First-principles data

Within DFT-PBEsol, a neutral S vacancy in Hg4S2SeTe (I-42m) (32-atom cell) is found to have a mean outward relaxation of the nearest neighbours around the defect of 0.007 Å and a maximum host-atom displacement of 0.990 Å.
A neutral Sn-on-Te antisite (3-fold site) in SnSTe (R3m) (24-atom cell) was studied in DFT-r2SCAN, where its mean outward relaxation of the nearest neighbours around the defect equals 0.062 Å and its maximum host-atom displacement equals 0.230 Å.